First-principles data

Task: estimate the ωB97X-D3(BJ) result for gaseous GeF4(SMe2) (name: (dimethyl sulfide)tetrafluorogermanium).
Answer: largest F-Ge-S angle 176 degrees